First-principles data

| Formula | Symmetry | System | Functional | Result |
|---|---|---|---|---|
| ilmenite-type ZnSnO3 | - | W at the Zn position, 1/8 substitution | r²SCAN | total spin moment per cell 2 Bohr magnetons |
| beta-Ga2Se3 | Cc | Ti at the Ga position (site 2 of 2), 1/12 substitution | PBEsol | total spin moment per cell 1 Bohr magnetons; max. atomic spin moment m_s 0.694 Bohr magnetons |
| Ge1 Hf1 O8 Ti2 | Cm | Bi at the Ti position (5-fold site), 1/6 substitution | r2SCAN-L | total spin moment per cell 1 Bohr magnetons; max. atomic spin moment m_s 0.196 Bohr magnetons |
| thortveitite-type In2Ge2O7 | C2/m | Co substituting for Ge, 1 in 8 | r²SCAN | total spin moment per cell 5 Bohr magnetons; max. atomic spin moment m_s 3.094 Bohr magnetons |
| palmierite-type Sr3V2O8 | - | Sn at the vanadium position, with 12.5% tin | HSE06 | total spin moment per cell 1 Bohr magnetons |
| AlN | F-43m | Au substituting for Al, 1 in 16 | r2SCAN+rVV10 | total spin moment per cell 2 Bohr magnetons; max. atomic spin moment m_s 0.437 Bohr magnetons |
| LiNbO3-type ZnTiO3 | R3c | Ag substituting for Zn, 25% Ag | LDA | total spin moment per cell 1 Bohr magnetons; max. atomic spin moment m_s 0.365 Bohr magnetons |
| monoclinic LaPO4 | - | neutral interstitial H atom, 24-site supercell | PBEsol | total spin moment per cell 1 Bohr magnetons; max. atomic spin moment m_s 0.103 Bohr magnetons |